DFT results

crystal & case & method & remark & vacuum level (VL) shift due to the adsorbate, referenced to the adsorbate-free surface [eV] \\
\hline
fluorinated m-HfO$_{2}$(-111) at a coverage of 18.3 F atoms nm⁻² & intact adsorbed WF6, surface coverage 0.76 nm⁻² & r2SCAN on r2SCAN+rVV10 geometries & the surface is metastable, as it has a lower form; a bond of the surface opens & -0.53 \\
bare (10-10) face of GaN & intact adsorbed HfCl4, surface coverage 1.01 nm⁻² & r2SCAN on r2SCAN+rVV10 geometries & - & 0.26 \\
H/Si$_{0.5}$Ge$_{0.5}$(100)-(2×1) with two H per dimer, one on each atom & intact adsorbed CH2, surface coverage 0.82 nm⁻² & r2SCAN on r2SCAN+rVV10 geometries & one random arrangement of the alloy; partly dissociated, with a bond stretched by over 18%; at best metastable, as a reacted form is lower; a bond of the surface opens & -0.13 \\
surface-hydroxylated (0001) α-Al$_{2}$O$_{3}$ (areal density of bridging OH = 15.3 nm⁻²) & intact adsorbed SiPh(OMe)3, surface coverage 0.73 nm⁻² & r2SCAN on r2SCAN+rVV10 geometries & - & -0.39 \\